DFT results

A Mo atom (bonded to 2 O and 2 Cl, and to 2 Mo of the surface) of intact adsorbed MoO2Cl2 on bare Mo(110) (coverage 0.89 per nm²) was studied in r2SCAN ΔSCF on r2SCAN+rVV10 geometries (remark: its lab check passed, but had no case like this; partly dissociated, with a bond stretched by over 18%; at best metastable, as a reacted form is lower; less sure for a transition metal in a compound), where its Mo 3d5/2 core-level binding energy (CLBE, Fermi-level reference, aligned to one measured peak) equals 228.10 eV, its E_B(Mo 3d5/2) − E_B(substrate Mo 3d5/2) equals 0.20 eV, its Mo 3d5/2 XPS shift due to initial-state effects, measured from the substrate's own peak equals 0.47 eV and its ΔBE_final(Mo 3d5/2) vs. substrate peak equals -0.27 eV.

A Mo atom (in ClMoO2; bonded to 2 O and Cl, and to O of the surface) of the adsorbed product of the step O-H* + MoO2Cl2 → O-MoO2Cl* + HCl on Si0.5Ge0.5(100) with every Si–Ge dimer saturated by OH (on Si) and H (on Ge), adjacent dimers in a row oppositely oriented (coverage 0.82 per nm²) was studied in PBEsol ΔSCF on r2SCAN+rVV10 geometries (remark: its lab check passed, but had no case like this; one random arrangement of the alloy; its calibration, in a metal, may not carry over; the product may have lower forms; less sure, as electrons probably drifted into a level that the hole pulls down; functionals disagree widely; less sure for a transition metal in a compound), where its Mo 3d5/2 core-level binding energy (CLBE, from the surface's pre-adsorption vacuum level, aligned to one measured peak) equals 235.78 eV.